{"compound": "OH-terminated amorphous SiO2 (4.1 OH nm⁻²)", "system": "reaction O-[C8H11O2Si]* + HfCp(NMe2)3 → O-Hf(C5H5)(NMe2)2* + [C8H11O2Si]NMe2 (HfCp(NMe2)3 = (cyclopentadienyl)tris(dimethylamido)hafnium) at a full inhibitor layer of trimethoxy(phenyl)silane (bound by SiPh(OMe)3 + H* → SiC8H11O2* + CH4O; 2.1 per nm²), less one molecule per cell,, 1.45 nm² cell, gas at 10 Pa", "method": "transition-state theory on HSE06-D3(BJ)//r²SCAN+rVV10", "remark": "not checked against measurements; an unconfirmed saddle; one patch of a glass that a learned potential made; the reference layer relaxed to a lower form; the slab has a lower form; with estimated vibrations", "log10 of the net rate per site in s⁻¹, ignoring competing reactions (150 °C)": -14.1, "log10 of the net rate per site in s⁻¹, ignoring competing reactions (250 °C)": -12.0, "log10 of the net rate per site in s⁻¹, ignoring competing reactions (350 °C)": -10.6}